First-principles data

According to r2SCAN ΔSCF on r2SCAN+rVV10 geometries, an N atom (in C2H7N, which has no bond to the surface; bonded to H and 2 C) of reacted Sn(NMe2)4 (split into C6H20N3Sn (with H2 from the slab, with no bond to the surface) and C2H7N (with H from the slab, with no bond to the surface)) on TiN(111), with a full layer of O in the places of the next N, and H on one O in three (coverage 1.08 per nm²) (remark: not checked against measurements; an idealized termination; other products may be lower) has an initial-state component of the N 1s chemical shift with respect to nitrogen bonded to 2 C and one Sn in gaseous tetrakis(dimethylamino)tin, after adding the work function of the surface before adsorption of 0.22 eV.